Computed values

crystal	space group	system	measured	theory	computed band gap [eV]
monoclinic ordered Sb$_{2}$S$_{0.5}$Se$_{0.5}$Te$_{2}$	Cm	-	-	HSEsol	0.67
monoclinic cadmium tin diarsenide	Cm	on the lattice of HgSnAs2	unstrained CdSnAs2 (chalcopyrite, I-42d): band gap = 0.26 eV	HSEsol	0.00
tetragonal Zn$_{3}$SnSe$_{4}$	I$\bar{4}$2m	-	-	DFT-r2SCAN	0.81
tetragonal HfTe	P4/nmm	+3.6% biaxial strain in the (001) plane	-	GW (G0W0 from PBEsol)	0.00
cubic Mn$_{4}$Rh$_{4}$CuIr$_{3}$Si$_{4}$	P$\bar{4}$3m	-	-	DFT-HSE06	0.00
tetragonal ordered Ca$_{0.5}$Sr$_{0.5}$TiO$_{3}$	I$\bar{4}$2m	at 4 GPa	-	GW (G0W0 from HSE06)	4.18
rock-salt yttrium(III) nitride	-	+3.38% shear strain between [001] and [110]	unstrained YN (Fm-3m): band gap = 1.5 eV	mTASK	1.15
tetragonal BaIrPb	P4/nmm	-	-	AM05	0.00
SiP2O6F2	P-3	+0.75% biaxial strain in the (0001) plane	-	DFT (LDA)	6.59
hexagonal C40 titanium disilicide	-	at 3 GPa	TiSi2 (ε) at ambient pressure: band gap = 0 eV (metallic, no gap)	DFT-HSE06	0.00
Ba2HgIrN	P4/mmm, No. 123	-	-	BEEF-vdW	0.00
Ge	Ia-3	-	-	GFN1-xTB (tight binding)	0.00
orthorhombic SiCl$_{2}$F$_{3}$I	Cmce	-	-	DSH	5.54
monoclinic ordered In$_{0.625}$Ga$_{0.375}$Se	Pm	-	-	DFT-HSE06	1.15
orthorhombic Ta$_{2}$MoO$_{8}$	Cmm2	at 5 GPa	-	DFT-PBEsol	1.31
tetragonal Ca$_{4}$Ag$_{4}$Bi$_{3}$Sb	I4mm	-	-	optB86b-vdW	0.00